DFT results

Within r2SCAN+SOC, Re substituting for Hf in Hf2S [P63/mmc] (1 in 16) is found to have a N(E) within ~0.4 eV of EF of 0.305 states/eV per atom. Within PBEsol, Bi substituting for Sn in Cs2SnCl2At2 [I4/mmm] (1 in 5) (remark: doubtful) is found to have a substitutional energy of 1.28 eV. Within PBEsol, As_Te in SnHfS2Te2 [Imma] (1 in every 8 substituted) is found to have a N(E) within ~0.4 eV of EF of 0.319 states/eV per atom. B substituting for C (next to 3 Mo and 3 Ti) in Ti2MoC2Si [P-6m2] (1 in 16) was studied in PBEsol (remark: doubtful: this method may have relaxed the cell to another structure than the given one), where its N(E) within ~0.4 eV of EF equals 0.413 states/eV per atom. Al2Ga2BN5 [Imm2] was studied in PBEsol, where its calculated width of the largest electronic gap close to EF equals 2.927 eV and its calculated HOMO-LUMO energy gap ΔEHL equals 2.927 eV. Within SCAN+rVV10, Cd_Zn in GaZnTi [P63/mmc] (25% Cd doping) (remark: doubtful: the average over energy may be far from the value at the Fermi level itself, and can even change the other way) is found to have a N(E) within ~0.4 eV of EF of 0.424 states/eV per atom. Within PET-OMAD-S (machine-learned potential), Ag_Sn[0] (site 1 of 2) in Sn4AgRu [Fmmm] (24-atom simulation cell, with respect to the elemental phases) is found to have a formation enthalpy of 0.82 eV. AuLa2(001) surface [Pnma] (18.8 Å thick film) was studied in r2SCAN+SOC (remark: doubtful: it includes the strain energy of another functional's geometry), where its surface energy per unit area equals 0.82 J m⁻². PbClBr(110) surface [Pnma] (7.8 Å thick film) was studied in rev-vdW-DF2 (remark: doubtful: it includes the strain energy of another functional's geometry), where its surface energy per unit area equals 0.32 J m⁻². Zn2Cd3Te5 [I-4m2] was studied in r²SCAN, where its volume per atom equals 32.5 Å³/atom. Within optB88-vdW, the (010) surface plane of magnesium orthosilicate (Mg2SiO4) [Fddd] (9.3 Å thick film) is found to have an EA of 3.80 eV. Within BEEF-vdW, Ga substituting for Zn (next to 1 Ni and 2 Zn) in La2NiZn3 [Pmm2] (1 in 12) is found to have a substitutional energy of -0.42 eV. Within M06-SX, CaSrSi4 [P-3m1] is found to have a N(E) within ~0.4 eV of EF of 0.130 states/eV per atom. A neutral B vacancy in NbVB [I4/mmm] (30-atom cell, from the pure elements) was studied in PET-OMat-S (machine-learned potential), where its formation enthalpy equals 3.06 eV. Within PBEsol+DMFT, Fe_Cu (4-fold site) in Cu3Mn3Se8 [R-3m] (1 in every 6 substituted) is found to have a largest long-lived d-shell local moment in the paramagnetic state of 3.029 Bohr magnetons and a maximum instantaneous local moment of a d shell of 3.305 Bohr magnetons. Within HSE06, a neutral Ti vacancy (next to 3 N) in Ti5Al2CN2 [R-3m] (40-atom cell) is found to have a N(E) within ~0.4 eV of EF of 0.315 states/eV per atom. Within PET-MAD-S 1.6 (machine-learned potential), the (100) surface of MgAuZn2 [I4/mmm] (8.1 Å film) is found to have a surface energy per unit area of 1.11 J m⁻². Within r²SCAN, V_Si[0] (9-fold site) in Ru2Zr3Si4 [C2/m] (27-atom host supercell) is found to have an average outward movement of the atoms coordinating the defect site of -0.026 Å and a largest displacement magnitude among host-lattice atoms of 0.202 Å. Within HSE06, CuRuO4(010) surface [P21/c] (8.7 Å thick film) is found to have a work function Φ of 6.76 eV. HfFe2Si2 [Pbcm] was studied in PBEsol, where its magnetization M equals 0.19 Bohr magnetons per atom. The (10-10) surface of Nb2Co3Ge [P63/mmc] (8.4 Å film) was studied in PBEsol, where its surface energy per unit area equals 3.06 J m⁻². scheelite lithium lutetium fluoride(001) surface (10.5 Å thick film) was studied in r2SCAN+SOC, where its surface energy per unit area equals 0.82 J m⁻². The (11-20) surface of MgB [R-3m] (7.8 Å film) was studied in HISS, where its calculated energy gap equals 0.00 eV. Within vdW-DF2, F_O in barium ruthenate (BaRuO3) [P63mc] (8.33% F doping) (remark: doubtful: the cells may differ in a second way, such as a distortion that only some of them made, so their differences needn't come from the stated change) is found to have a N(E) within ~0.4 eV of EF of 0.549 states/eV per atom. Within PBEsol, HgAg2SiSeTe3(010) surface [Cm] (4.4 Å thick film) is found to have an EA of 3.78 eV. Within r2SCAN+D4, a two-dimensional crystal of In3SeF7 [P3m1] (2 monolayers) (remark: doubtful) is found to have an EA of 4.37 eV. Within GW (G0W0 from r2SCAN), the (001) surface of rock-salt KBr [Fm-3m] (9.8 Å film) (remark: doubtful) is found to have a calculated energy gap of 7.56 eV. In the lab, bulk KBr (rock salt, Fm-3m) shows a band gap of 7.4 eV (mostly low-temperature values). Within PBEsol, Hg_Zn (next to 12 Zn) in Zn7V [Fm-3m] (1 in every 28 substituted) (remark: doubtful) is found to have a substitutional energy of 0.55 eV. Within HSE06, Ir_Pt in In3Pt2 [P-3m1] (1 in every 12 substituted) is found to have a N(E) within ~0.4 eV of EF of 0.205 states/eV per atom. Zn3Zr16Hf2N3 [P1] (intermediate pair configuration) was studied in HSEsol, where its N(E) within ~0.4 eV of EF equals 0.599 states/eV per atom. Te substituting for Br (next to 2 Be) in CsBeBr3 [Cmc21] (1 in 18) was studied in DSH (remark: doubtful), where its calculated width of the largest electronic gap close to EF equals 3.429 eV. Co substituting for Fe in SrAcFeO4 [I4mm] (1 in 5) was studied in PBEsol, where its substitutional energy equals 0.62 eV.